Simulation summary

According to DFT (r2SCAN), CsRb3Li2In2Cl12 (R3m) has a formation enthalpy of -1.92 eV/atom.